First-principles data

β-Si3N4 [P63/m], Hg on Si's site, charge 0, spin 1, about Cs symmetry by r2SCAN on HSE06 geometries -> net spin on all the Hg atoms 0.13 electrons, net spin on all the N atoms 1.86 electrons, net spin on all the Si atoms 0.01 electrons